Computed values

| Formula | Case | Theory | Remark | Result |
|---|---|---|---|---|
| silicon (amorphous, hydrogenated, 10 at.% H, cell formula H12Si108) | reaction Si-H + CH3OH → Si-OCH3 + H2 of one molecule with one Si-H bond, lowest value found among bonds of this type | r2SCAN+rVV10 | barely checked against measurements; a learned potential made the glass; some cells of the glass have a lower form; probably about 0.2 eV too low, to judge by coupled cluster on molecules | transition state energy E_TS (referenced to the free gas and pristine glass) 1.17 eV |
| OH-terminated α-cristobalite SiO2(101) (4.9 single silanols/nm²) | etch step (*O)3Si(OH) + HF(g) + NH3(g) → (*O)3SiF + H2O(g) + NH3(g) (HF replacing OH, with NH3 as the proton's relay), lateral cell area of 1.63 nm² | RPBE//r2SCAN+rVV10 | r2SCAN+rVV10 missed its lab check on barriers; a higher saddle may lie on the way; the saddle covers only a later part of the step | transition-state energy vs. reactants at infinite separation 0.17 eV |
| porous low-k organosilicate glass (SiCOH) with two methyl groups per three Si atoms (simulated as Si27C18O45H54) | reaction Si-CH3 + CH3OH → Si-OCH3 + CH4 of one molecule with one Si-CH3 bond, lowest value found among bonds of this type | rev-vdW-DF2 on r2SCAN+rVV10 geometries | barely checked against measurements; the glass is a bond-switching model; probably about 0.2 eV too low, to judge by coupled cluster on molecules | transition state energy E_TS (referenced to the free gas and pristine glass) 1.45 eV |
| amorphous La2Si2O7 | reaction La-O + CH3OH → La-OCH3 + H-O of one molecule with one La-O bond, at one 2.16 Å bond picked for a low transition state and for a low product, with the attacked La bonded to 6 O, and the leaving O to 3 La at angles of 127° and 138° to the bond | r2SCAN on r2SCAN+rVV10 geometries | barely checked against measurements; a learned potential made the glass; other bonds change too; probably about 0.2 eV too low, to judge by coupled cluster on molecules; the search is unsure in glasses with a metal; the attacked bond doesn't fully break | transition state energy E_TS (referenced to the free gas and pristine glass) 0.17 eV |
| amorphous-phase CaMgSi2O6 | reaction Si-O + HF → Si-F + H-O of one molecule with one Si-O bond, single site picked for low TS energy, d(Si–O) = 1.62 Å, attacked Si coordination 4 O, leaving O coordination 1 Si + 2 Mg, angles to the bond at that O = 110°, 120° | PBE0-D3(BJ) on r2SCAN+rVV10 geometries | barely checked against measurements; a learned potential made the glass; other bonds change too; probably about 0.2 eV too low, to judge by coupled cluster on molecules; the search is unsure in glasses with a metal; the highest of 2 saddles; the attacked bond doesn't fully break | transition state energy E_TS (referenced to the free gas and pristine glass) -0.33 eV |